Within r2SCAN molecular dynamics, the recoil ejection of Mo from the surface of clean Mo(100) surface after addition of 1.3 N/nm² (Mo kicked along the outward surface normal, bonded to the surface by 9 Mo-Mo and 1 Mo-N bonds, 0.60 Å beneath the topmost atom, 0.79 nm² supercell, T = 0 K) (remark: this method missed its lab check on differences between elements' cohesive energies; r2SCAN probably overstates the slab's magnetism; from the kinematics of one elastic head-on hit from behind, so not a sputtering threshold) is found to have a minimum He ion energy to give the threshold recoil of 43.0 eV, a minimum Ne ion energy to give the threshold recoil of 11.5 eV, a minimum Ar ion energy to give the threshold recoil of 7.97 eV, a minimum Kr ion energy to give the threshold recoil of 6.65 eV, a minimum Xe ion energy to give the threshold recoil of 6.78 eV and a minimum electron energy to give the threshold recoil of 235 keV.